DFT results

formula, method, remark, result
amorphous GaSiTeSe (atomic ratio Ga:Si:Te:Se = 9:6:57.8:27.2), a learned potential, -, ρ 5.070 g/cm^3; total atom concentration 29.587 atoms/nm³; mean coordination number ⟨r⟩ 2.490
amorphous SiSbSe (atomic ratio Si:Sb:Se = 14:54:32), r2SCAN+rVV10, a learned potential made the glass, ρ 5.036 g/cm^3; Young's modulus 24.247 GPa; mean coordination 2.883; average distance between bonded atoms 2.660 Å; formation energy -0.082 eV per atom
"amorphous La–Zr–O (31.7 at.% La, 6.9 at.% Zr and 61.4 at.% O)", r2SCAN+rVV10, a learned potential made the glass, ρ 6.16 g/cm^3
"amorphous Si–Na–O (31.9 at.% Si, 2.8 at.% Na and 65.3 at.% O)", r2SCAN+rVV10, a learned potential made the glass, ρ 2.211 g/cm^3; Young's modulus 67.135 GPa; mean cation coordination number 4.014; average distance between bonded atoms 1.684 Å; formation energy -2.941 eV per atom
amorphous Hf60Ta40 oxide, r2SCAN+rVV10, a learned potential made the glass, ρ 8.631 g/cm^3; Young's modulus 129.920 GPa; mean cation coordination number 6.138; average distance between bonded atoms 2.062 Å; formation energy -3.425 eV per atom
"amorphous Ga–Al–Sn–O (22 at.% Ga, 14.2 at.% Al, 3.1 at.% Sn and 60.6 at.% O)", r2SCAN+rVV10, a learned potential made the glass, ρ 4.709 g/cm^3; Young's modulus 138.009 GPa; mean cation coordination number 4.740; average distance between bonded atoms 1.884 Å; formation energy -2.408 eV per atom
W7Si3 glass, r2SCAN, a learned potential made the glass, ρ 14.976 g/cm^3; mean coordination 12.297; average distance between bonded atoms 2.800 Å; formation energy 0.148 eV per atom
"amorphous In–Zn–Mg–Ga–O (24.3 at.% In, 8.7 at.% Zn, 8.2 at.% Mg, 2.2 at.% Ga and 56.6 at.% O)", r2SCAN+rVV10, a learned potential made the glass, ρ 6.05 g/cm^3
"amorphous Hf–La–O (31.9 at.% Hf, 1.7 at.% La and 66.4 at.% O)", r2SCAN+rVV10, a learned potential made the glass, ρ 9.21 g/cm^3
"amorphous Al–Ba–O–N (40.7 at.% Al, 5 at.% Ba, 31 at.% O and 23.4 at.% N)", r2SCAN+rVV10, a learned potential made the glass, ρ 3.55 g/cm^3
amorphous GeTeSe (atomic ratio Ge:Te:Se = 31:37:32), r2SCAN+rVV10, a learned potential made the glass, ρ 4.90 g/cm^3
"amorphous Si–Al–La–B–O (19.5 at.% Si, 8.3 at.% Al, 6.5 at.% La, 1.8 at.% B and 63.9 at.% O)", r2SCAN+rVV10, a learned potential made the glass, ρ 3.236 g/cm^3; Young's modulus 68.724 GPa; mean cation coordination number 4.495; average distance between bonded atoms 1.897 Å; formation energy -3.151 eV per atom